At the LDA on r2SCAN+rVV10 geometries level, a free-standing (-101) film of 8 cation layers cut from monoclinic (P21/c) Hf0.5Zr0.5O2 (Hf and Zr in alternate planes, with 3 NH3 taken up on each face per 35 Å² cell) (remark: not checked against measurements) shows an E$_{surf}$ (mean of both faces, relative to the crystal and free NH3 at 0 K) of 0.0 J m-2, a ΔE vs. bulk m-phase (P21/c) and free NH$_3$ at 0 K of 4.2 meV per cation and a ΔE per adsorbed NH$_3$ with respect to the clean film (negative when adsorption is favored) of -1.139 eV.

At the one-shot HSE06 on r2SCAN+rVV10 orbitals and geometries level, a free-standing (101) film of 5 cation layers cut from tetragonal (P42/nmc) HfO2 (indexed on a 3.6 × 3.6 × 5.2 Å cell, with 4 HF taken up on each face per 45 Å² cell) (remark: not checked against measurements; it may have no barrier to the lower form; only metastable) shows an E$_{surf}$ (mean of both faces, relative to the crystal and free HF at 0 K) of -0.9 J m-2, a ΔE vs. bulk m-phase (P21/c) and free HF at 0 K of -99.4 meV per cation and a ΔE per adsorbed HF with respect to the clean film (negative when adsorption is favored) of -1.476 eV.

At the r2SCAN+rVV10 level, an unsupported 8-cation-layer ZrO$_2$ (110) slab cleaved from the monoclinic P21/c phase (HCl adsorbed on both faces, 1 per 39 Å² on each) (remark: not checked against measurements) shows an E$_{surf}$ (mean of both faces, relative to the crystal and free HCl at 0 K) of 0.7 J m-2, a ΔE vs. bulk m-phase (P21/c) and free HCl at 0 K of 212.8 meV per cation and a ΔE per adsorbed HCl with respect to the clean film (negative when adsorption is favored) of -2.414 eV.